Calculated properties

| Crystal | Space group | Case | Functional | Result | measured |
|---|---|---|---|---|---|
| Li$_{2}$Ge$_{4}$Sb$_{5}$As | Cm, No. 8 | - | r2SCAN+SOC | density of states within about 0.4 eV of the Fermi level 0.107 states/eV per atom | - |
| YZrP | Fmmm, No. 69 | - | DFT-r2SCAN | density of states within about 0.4 eV of the Fermi level 0.771 states/eV per atom; highest zone-centre vibration of the computed cell 279.3 cm⁻¹ | - |
| YZn$_{3}$Sb$_{3}$ | P6$_{3}$/mmc, No. 194 | - | vdW-DF-C09 | density of states within about 0.4 eV of the Fermi level 0.176 states/eV per atom | - |
| Mn2N | Pnnm | - | DFT-r2SCAN | density of states within about 0.4 eV of the Fermi level 0.470 states/eV per atom; spin polarisation near the Fermi level 5.50 %; largest spin moment on one atom 2.519 μB | Mn2N (orthorhombic, Pbcn): ordered moment 1.6 μB (for Mn, 120 K) |
| Ta$_{2}$Ti$_{3}$Ir | R$\bar{3}$m, No. 166 | - | vdW-DF3-opt2 | density of states within about 0.4 eV of the Fermi level 0.849 states/eV per atom | - |
| Sn$_{4}$Ge$_{7}$Si | P3m1, No. 156 | -1% (0001) biaxial strain | MS2 | density of states within about 0.4 eV of the Fermi level 0.161 states/eV per atom | - |
| Hf$_{2}$AsTe$_{2}$ | C2/m, No. 12 | - | r2SCAN+D3(BJ) | density of states within about 0.4 eV of the Fermi level 0.303 states/eV per atom; highest zone-centre vibration of the computed cell 233.4 cm⁻¹ | - |
| TiCrMo | Imma, No. 74 | - | DFT (LDA) | density of states within about 0.4 eV of the Fermi level 0.717 states/eV per atom; energy of mixing from TiCr2 and TiMo2 in the Fd-3m structure 31.97 meV/atom | - |
| Ga2B5N6P | R3m | - | DFT-r2SCAN | density of states within about 0.4 eV of the Fermi level 0.032 states/eV per atom | - |
| Co$_{3}$MoN$_{4}$ | Pmn2$_{1}$, No. 31 | - | DFT (LDA) | density of states within about 0.4 eV of the Fermi level 0.630 states/eV per atom | - |
| CrRh$_{2}$Pt | C2/m, No. 12 | - | DFT-PBEsol | density of states within about 0.4 eV of the Fermi level 1.027 states/eV per atom; spin polarisation near the Fermi level 43.61 %; largest spin moment on one atom 2.061 μB | - |
| Ba$_{2}$Pd$_{2}$Si$_{3}$Ge$_{3}$ | C2, No. 5 | - | HISS | density of states within about 0.4 eV of the Fermi level 0.284 states/eV per atom; energy of mixing from BaPdSi3 and BaPdGe3 in the I4mm structure 8.392 meV/atom | - |
| Ca$_{3}$YLu$_{2}$Rh$_{6}$ | Cmmm, No. 65 | - | HSE12 | density of states within about 0.4 eV of the Fermi level 0.238 states/eV per atom | - |
| Fe8Co2AlSn | I4/mmm | - | r2SCAN+rVV10 | density of states within about 0.4 eV of the Fermi level 0.651 states/eV per atom; spin polarisation near the Fermi level -52.14 %; largest spin moment on one atom 2.931 μB | - |
| ScPdSi | Pnma | - | DFT-PBEsol | density of states within about 0.4 eV of the Fermi level 0.640 states/eV per atom; shear modulus (Hill average) 59.29 GPa; Young's modulus (Hill average) 155.6 GPa; Poisson's ratio (Hill average) 0.312; longitudinal speed of sound in a polycrystal 5.939 km/s; transverse speed of sound in a polycrystal 3.102 km/s | - |
| ThCr2Si2-type GdIr$_{2}$Si$_{2}$ | - | +2% (001) biaxial strain | rev-vdW-DF2+U+SOC | density of states within about 0.4 eV of the Fermi level 0.362 states/eV per atom; largest spin moment on one atom 6.874 μB; largest orbital moment on one atom, in size 0.002 μB | - |